Formula, Symmetry, System, Functional, Thermopower S with 1e+18 carriers/cm³ at 300 K [μV K⁻¹], Thermopower S with 1e+19 carriers/cm³ at 300 K [μV K⁻¹], Thermopower S with 1e+20 carriers/cm³ at 300 K [μV K⁻¹], Thermopower S with 1e+21 carriers/cm³ at 300 K [μV K⁻¹]
rhombohedral cadmium monosulfide, "R3m, rhombohedral", hole-type charge carriers, HSE06 with spin–orbit coupling, 561, 364, 182, 61